DFT results

Formula & Symmetry & System & Functional & Remark & Result \\
\hline
Ti₂Sn₃ & Cmce & r2SCAN structure, axes a < c < b & PBEsol + Boltzmann transport with a constant relaxation time & the same calculation in r2SCAN missed its lab check on Hall coefficients for a constant mean free path; the mean Hall coefficient's sign depends on the scattering that is assumed; so anisotropic that a polycrystal's value can lie far from the mean & low-field ordinary Hall constant at 295 K for a field applied along the a direction (positive if hole-like) -2.73 ×10⁻¹⁰ m³/C; weak-field ordinary Hall coefficient at 295 K with the magnetic field along the b axis -5.02 ×10⁻¹⁰ m³/C; ordinary part of the weak-field Hall coefficient at 295 K for H//c (RH < 0 if electron-like) -12.7 ×10⁻¹⁰ m³/C; ordinary RH at 295 K (low-field limit, directional average, negative if electron-like) -6.81 ×10⁻¹⁰ m³/C \\
Ti₈C₅ & R3̄m & r2SCAN structure & LAK + Boltzmann transport with a constant relaxation time & the same calculation in r2SCAN missed its lab check on Hall coefficients for a constant mean free path & low-field ordinary Hall constant at 295 K for a field applied along the a direction (positive if hole-like) 6.91 ×10⁻¹⁰ m³/C; ordinary part of the weak-field Hall coefficient at 295 K for H//c (RH < 0 if electron-like) 2.37 ×10⁻¹⁰ m³/C; ordinary RH at 295 K (low-field limit, directional average, negative if electron-like) 5.40 ×10⁻¹⁰ m³/C \\
SrAu3Ge & P4/nmm & r2SCAN structure & r2SCAN with spin–orbit coupling + Boltzmann transport with a constant mean free path & the same calculation in r2SCAN missed its lab check & low-field ordinary Hall constant at 295 K for a field applied along the a direction (positive if hole-like) -2.87 ×10⁻¹⁰ m³/C; ordinary part of the weak-field Hall coefficient at 295 K for H//c (RH < 0 if electron-like) 1.02 ×10⁻¹⁰ m³/C; ordinary RH at 295 K (low-field limit, directional average, negative if electron-like) -1.57 ×10⁻¹⁰ m³/C \\
silver subfluoride (Ag₂F) & P3̄m1 & r2SCAN structure & PBEsol + Boltzmann transport with a constant mean free path & the same calculation in r2SCAN missed its lab check; so anisotropic that a polycrystal's value can lie far from the mean & low-field ordinary Hall constant at 295 K for a field applied along the a direction (positive if hole-like) -1.72 ×10⁻¹⁰ m³/C; ordinary part of the weak-field Hall coefficient at 295 K for H//c (RH < 0 if electron-like) -2.70 ×10⁻¹⁰ m³/C; ordinary RH at 295 K (low-field limit, directional average, negative if electron-like) -2.04 ×10⁻¹⁰ m³/C \\
TaRuB & Pmma & r2SCAN structure, axes b < c < a & PBEsol + Boltzmann transport with a constant mean free path & the same calculation in r2SCAN missed its lab check; a component's sign depends on the scattering that is assumed; so anisotropic that a polycrystal's value can lie far from the mean & low-field ordinary Hall constant at 295 K for a field applied along the a direction (positive if hole-like) -0.943 ×10⁻¹⁰ m³/C; weak-field ordinary Hall coefficient at 295 K with the magnetic field along the b axis -8.22 ×10⁻¹⁰ m³/C; ordinary part of the weak-field Hall coefficient at 295 K for H//c (RH < 0 if electron-like) -2.36 ×10⁻¹⁰ m³/C; ordinary RH at 295 K (low-field limit, directional average, negative if electron-like) -3.84 ×10⁻¹⁰ m³/C \\
YPd₂Si & Pnma & r2SCAN structure, axes c < b < a & HSE06 + Boltzmann transport with a constant relaxation time & the same calculation in r2SCAN missed its lab check on Hall coefficients for a constant mean free path; so anisotropic that a polycrystal's value can lie far from the mean & low-field ordinary Hall constant at 295 K for a field applied along the a direction (positive if hole-like) -12.4 ×10⁻¹⁰ m³/C; weak-field ordinary Hall coefficient at 295 K with the magnetic field along the b axis 1.92 ×10⁻¹⁰ m³/C; ordinary part of the weak-field Hall coefficient at 295 K for H//c (RH < 0 if electron-like) -6.04 ×10⁻¹⁰ m³/C; ordinary RH at 295 K (low-field limit, directional average, negative if electron-like) -5.52 ×10⁻¹⁰ m³/C \\
MoB & I41/amd & r2SCAN structure & r2SCAN + Boltzmann transport with a constant mean free path & this method missed its lab check & low-field ordinary Hall constant at 295 K for a field applied along the a direction (positive if hole-like) -1.34 ×10⁻¹⁰ m³/C; ordinary part of the weak-field Hall coefficient at 295 K for H//c (RH < 0 if electron-like) -0.761 ×10⁻¹⁰ m³/C; ordinary RH at 295 K (low-field limit, directional average, negative if electron-like) -1.15 ×10⁻¹⁰ m³/C \\
InMo₆Se₈ Chevrel phase & - & r2SCAN structure & LAK + Boltzmann transport with a constant relaxation time & the same calculation in r2SCAN missed its lab check on Hall coefficients for a constant mean free path; a component's sign depends on the scattering that is assumed & low-field ordinary Hall constant at 295 K for a field applied along the a direction (positive if hole-like) -10.3 ×10⁻¹⁰ m³/C; ordinary part of the weak-field Hall coefficient at 295 K for H//c (RH < 0 if electron-like) -6.85 ×10⁻¹⁰ m³/C; ordinary RH at 295 K (low-field limit, directional average, negative if electron-like) -9.14 ×10⁻¹⁰ m³/C \\
LaTiGe3 & P63/mmc & r2SCAN structure & r2SCAN with spin–orbit coupling + Boltzmann transport with a constant mean free path & the same calculation in r2SCAN missed its lab check; a component's sign depends on the scattering that is assumed & low-field ordinary Hall constant at 295 K for a field applied along the a direction (positive if hole-like) -4.43 ×10⁻¹⁰ m³/C; ordinary part of the weak-field Hall coefficient at 295 K for H//c (RH < 0 if electron-like) -8.89 ×10⁻¹⁰ m³/C; ordinary RH at 295 K (low-field limit, directional average, negative if electron-like) -5.92 ×10⁻¹⁰ m³/C \\
CsCl-type YTl & - & r2SCAN structure & LAK + Boltzmann transport with a constant relaxation time & the same calculation in r2SCAN missed its lab check on Hall coefficients for a constant mean free path & 295 K ordinary Hall coeff. (low field, − for electrons, + for holes) -8.76 ×10⁻¹⁰ m³/C \\
YNi₄B & P6/mmm & r2SCAN structure & r2SCAN + Boltzmann transport with a constant relaxation time & this method missed its lab check on Hall coefficients for a constant mean free path; a component's sign depends on the scattering that is assumed; so anisotropic that a polycrystal's value can lie far from the mean & low-field ordinary Hall constant at 295 K for a field applied along the a direction (positive if hole-like) 2.31 ×10⁻¹⁰ m³/C; ordinary part of the weak-field Hall coefficient at 295 K for H//c (RH < 0 if electron-like) 2.69 ×10⁻¹⁰ m³/C; ordinary RH at 295 K (low-field limit, directional average, negative if electron-like) 2.44 ×10⁻¹⁰ m³/C \\
Y₃Ge₄ & Cmcm & r2SCAN structure, axes a < b < c & PBEsol + Boltzmann transport with a constant relaxation time & the same calculation in r2SCAN missed its lab check on Hall coefficients for a constant mean free path & low-field ordinary Hall constant at 295 K for a field applied along the a direction (positive if hole-like) 6.45 ×10⁻¹⁰ m³/C; weak-field ordinary Hall coefficient at 295 K with the magnetic field along the b axis 10.8 ×10⁻¹⁰ m³/C; ordinary part of the weak-field Hall coefficient at 295 K for H//c (RH < 0 if electron-like) 10.0 ×10⁻¹⁰ m³/C; ordinary RH at 295 K (low-field limit, directional average, negative if electron-like) 9.07 ×10⁻¹⁰ m³/C \\